DFT results

PET-MAD-S 1.6 (machine-learned potential) gives In2Ga4AlP7 (Imm2) a softest optical mode frequency at q = 0 (negative if unstable) of 51.89 1/cm.
r2SCAN+SOC gives Fr6Te2SeS (P3) a cell volume per atom of 50 Å³ per atom.
r2SCAN meta-GGA gives Mg2Hf2GeO8 (C2) a softest optical mode frequency at q = 0 (negative if unstable) of 94.48 1/cm, a mean clamped-ion dielectric constant of 3.572 and a directionally averaged long-wavelength refractive index of 1.890.
PET-OMat-S (machine-learned potential) gives CuAu2In (P4/mmm) a heat of formation of -0.1 eV per atom.
PET-OMAD-S (machine-learned potential) gives Ba2CaSeO6 (Fm-3m) a bulk modulus K of 118 GPa.
evGW0@PBEsol gives C2H3AgClN (P21/m) (at 3 GPa) a theoretical energy band gap of 5.3 eV.
HSE06 hybrid DFT gives Ba2Ca6Zn3Ag (I4mm) a theoretical energy band gap of 0.0 eV.
DFT (PBEsol) predicts that BaSr2O3 (P-3m1) has a heat of formation of -2.8 eV per atom.